First-principles data

Sn2HfGeSi2N8 [Pm], neutral N vacancy (site 5 of 8), 28-atom cell, from the pure elements by DFT (PBE) (remark: doubtful: it includes the strain energy of another functional's geometry) -> energy of formation 1.39 eV